first transition state in the aqueous oxidation of the Ge-Si bond of GeH(GeH3)2-SiH3 (a cluster model of SiGe) by HO2⁻, 3 further explicit waters, etchant at 1 mol/L, multistep oxidation; at this point: Si-O forms
functional: ωB97M-V/SMD//B3LYP-D4
WBI(Ge–Si_leaving): 0.97
IAO atomic charge at the Ge centre: -0.03 e
charge of the departing Si atom in the intrinsic atomic orbital basis: 0.50 e

second transition state of Ge-Si bond breaking during aqueous etching of SiGe with HF (modeled by the GeF3-SiH3 cluster), 3 further explicit waters, etchant at 1 mol/L, associative path; at this point: Ge-O forms, Ge-Si breaks and H transfer
functional: ωB97M-V/SMD//B3LYP-D4
WBI(Ge–Si_leaving): 0.42
IAO atomic charge at the Ge centre: 1.67 e
charge of the departing Si atom in the intrinsic atomic orbital basis: 0.42 e
Wiberg bond index of the forming Ge–O bond: 0.38